Computed values

Compound  Symmetry  System  Theory  Remark  Result  expt.
Ba2SrSi6 (barium strontium silicide)  P-1  neutral silicon-site vacancy (site 1 of 3), 36-atom cell  DFT-r2SCAN  -  density of states within about 0.4 eV of the Fermi level 0.295 states/eV per atom  -
(0001) hexagonal GeO2 surface  -  9.6 Å film  DFT-r2SCAN  -  electron affinity 4.8 eV  -
hcp Cd  P63/mmc  (0001) surface, 13.2 Å film  DFT (LDA)  doubtful: the k-mesh, or the interpolation on it, may be too coarse  density of states within about 0.2 eV of the Fermi level 0.188 states/eV per atom  -
LaNbO4 (lanthanum niobium oxide)  I41/a  neutral oxygen-site vacancy, 24-atom cell  DFT-PBEsol  -  mean outward shift of the defect site's first shell of neighbours -0.066 Å; largest shift of a host atom 0.181 Å  -
(110) cubic InP surface  F-43m  6.2 Å film  PBE+D3(BJ)  -  surface energy 0.9 J/m²  surface energy 0.86 J/m² ((110) face, fracture surface energy)
TaNbCo4  F-43m  neutral Ta vacancy, 24-atom cell  DFT-PBEsol  -  density of states within about 0.4 eV of the Fermi level 1.468 states/eV per atom; spin polarisation near the Fermi level -7.59 %; largest spin moment on one atom 0.347 μB  -
SnSb2Te4  R-3m  nanosheet, 2 layers  rVV10  -  ionization energy 4.8 eV  -
ScAlO3 (scandium aluminum oxide)  R3c  -  SevenNet-l3i5 (machine-learned potential)  -  formation energy -3.2 eV per atom  -
Zr2SnGeSi2N8  Pm  -  MACE-MPA-0+D3(BJ) (machine-learned potential)  doubtful: the cell and its end members may not have kept one structure  energy of mixing from Sn3GeSi2N8 and Zr3GeSi2N8 in the Pm structure 10.31 meV/atom  -
TaNbC (tantalum niobium carbide)  P3m1  neutral boron interstitial defect, 27-atom cell  LAK  -  density of states within about 0.4 eV of the Fermi level 0.320 states/eV per atom  -
GeTi2SnO8  R3m  -  AM05  doubtful: it includes the strain energy of another functional's geometry  energy of mixing from GeTi3O8 and GeSn3O8 in the R3m structure -11.21 meV/atom  -
Hf3SnSe8 (hafnium tin selenide)  P-3m1  -  PBE+D3(BJ)  -  density 7.164 g/cm³; mean distance to the nearest neighbour 2.680 Å; lattice constant a 7.536 Å; lattice constant c 6.061 Å; mean distance from Sn to its 6 nearest neighbours 2.733 Å; mean distance from Hf to its 6 nearest neighbours 2.677 Å  -